Computed values

Within r²SCAN+rVV10, Te at the Se position (Te(Se)) (site 1 of 4) in GeSe4Sn3 (No. 6) (1 out of 16) is found to have a substitution energy E_sub of 0.39 eV. Hg at the Au position (Hg(Au)) in B2 AuCs (1 out of 16) was studied in rev-vdW-DF2 (remark: doubtful: it includes the strain energy of another functional's geometry), where its substitution energy E_sub equals 0.21 eV. Sn at the Cu position (Sn(Cu)) in AlCuTe2 (No. 122) (1 out of 10) was studied in r²SCAN+D3(BJ) (remark: doubtful: it includes the strain energy of another functional's geometry), where its substitution energy E_sub equals 2.74 eV. Within r2SCAN, In at the Al position (In(Al)) in AgAl2Co (No. 164) (1 out of 18) (remark: doubtful) is found to have a substitution energy E_sub of 0.91 eV. Hf at the Zr position (Hf(Zr)) in NNbO3Zr (No. 4) (1 out of 4) was studied in r2SCAN, where its substitution energy E_sub equals -0.16 eV. Pt at the Zn position (Pt(Zn)) in chalcopyrite As2SiZn (No. 122) (1 out of 10) was studied in PET-MAD-S 1.6 (machine-learned potential), where its substitution energy E_sub equals 1.15 eV. Within PET-MAD-S 1.6 (machine-learned potential), Cu at the Mg position (Cu(Mg)) in Ag3AuMg (No. 15) (1 out of 6) is found to have a substitution energy E_sub of 1.18 eV. Within MACE-MPA-0+D3(BJ) (machine-learned potential), Al substituting for Ga in orthorhombic Ga2Se3 (Imm2) (1 in 18) is found to have a substitution energy E_sub of -0.58 eV.